Crystal & Functional & Remark & Distance to the nearest W atom (at its lowest site) [Å] & Height above the clean surface's outermost atom (at its lowest site) [Å] & Bader charge (at its lowest site) [e] & Magnitude of its Hirshfeld spin moment (at its lowest site) [μB] \\
\hline
Ti adatom on W(100) & r²SCAN+rVV10 & the slab's magnetism may be an artefact & 2.62 & 1.48 & 0.72 & 0.54 \\